First-principles data

1. germanium(II) sulfide, free-standing 2D crystal: PBE avg. NN distance rNN 2.424 Å, thickness d from the bottommost to the topmost atom 2.566 Å, a-axis length 3.649 Å, b-axis lattice constant 4.479 Å, average distance from the S site to its 3 nearest neighbors 2.452 Å
2. TiO2 (space group Fd-3m), -2.25% biaxial strain in the (110) plane, other dimensions held: PBEsol avg. NN distance rNN 1.779 Å, min. O–1NN distance 1.777 Å, longest O–neighbour distance in the first coordination sphere 1.782 Å
3. 4H-SiC (space group P63mc), +3.6% biaxial strain in the (0001) plane, other dimensions held: PBE avg. NN distance rNN 1.915 Å, min. C–1NN distance 1.911 Å, longest C–neighbour distance in the first coordination sphere 1.951 Å
4. LaPb2TaO6 (space group R-3, No. 148), +3.6% [11-20]/[0001] shear strain: PBE avg. NN distance rNN 2.164 Å, min. Ta–1NN distance 2.007 Å, longest Ta–neighbour distance in the first coordination sphere 2.031 Å
5. Ba2ZrNbO6 (space group P4/mmm, No. 123), using the Sr2ZrNbO6 cell parameters: PBE avg. NN distance rNN 2.215 Å, average distance from the Ba site to its 12 nearest neighbors 2.913 Å
6. EuTlSSe (space group R3m, No. 160), using the YbTlSSe cell parameters: PBE avg. NN distance rNN 2.894 Å, average distance from the Eu site to its 6 nearest neighbors 2.847 Å
7. PdNb2Te6, free-standing 2D crystal: r²SCAN avg. NN distance rNN 2.722 Å, thickness d from the bottommost to the topmost atom 4.234 Å, a-axis length 3.597 Å, b-axis lattice constant 20.28 Å, average distance from the Te site to its 3 nearest neighbors 2.802 Å
8. ordered Al0.2Sc0.8N (space group R-3m, No. 166), ε_biax = +2% in the (0001) plane, all other strains zero: r²SCAN avg. NN distance rNN 2.228 Å, min. Al–1NN distance 2.160 Å, longest Al–neighbour distance in the first coordination sphere 2.160 Å
9. HfGe3O8 (space group Amm2, No. 38), using the HfZr3O8 cell parameters: PBEsol avg. NN distance rNN 1.925 Å, average distance from the Ge site to its 4 nearest neighbors 1.941 Å
10. TaNb3As2P2 (space group Cm), +1.6% uniaxial strain along [100], other dimensions held: PBE avg. NN distance rNN 2.574 Å, min. Nb–1NN distance 2.550 Å, longest Nb–neighbour distance in the first coordination sphere 2.654 Å
11. CaC2-type barium dioxide, ε_biax = +2% in the (110) plane, all other strains zero: PBE avg. NN distance rNN 1.929 Å, min. Ba–1NN distance 2.778 Å, longest Ba–neighbour distance in the first coordination sphere 2.866 Å
12. rutile SnO2 (space group P42/mnm), +1.2% shear strain between [100] and [001]: PBEsol avg. NN distance rNN 2.067 Å, min. O–1NN distance 2.067 Å, longest O–neighbour distance in the first coordination sphere 2.078 Å
13. niobium hemicarbide (space group P-3m1, No. 164), +1.5% uniaxial deformation along [11-20], cell otherwise fixed: PBE avg. NN distance rNN 2.191 Å, min. C–1NN distance 2.191 Å, longest C–neighbour distance in the first coordination sphere 2.209 Å
14. MnRuAs (space group P-62m, No. 189), ε_biax = -3% in the (0001) plane, all other strains zero: PBE avg. NN distance rNN 2.459 Å, min. Ru–1NN distance 2.386 Å, longest Ru–neighbour distance in the first coordination sphere 2.433 Å
15. Ta3Mo3N4 (space group P4mm, No. 99), +1% uniaxial deformation along [110], cell otherwise fixed: PBE avg. NN distance rNN 2.176 Å, min. N–1NN distance 2.134 Å, longest N–neighbour distance in the first coordination sphere 2.276 Å
16. TaW3Se5Te3 (space group Pm, No. 6), +1.5% uniaxial deformation along [100], cell otherwise fixed: PBE+D3(BJ) (remark: doubtful: the cell may not be fully relaxed) avg. NN distance rNN 2.599 Å, min. Te–1NN distance 2.724 Å, longest Te–neighbour distance in the first coordination sphere 2.779 Å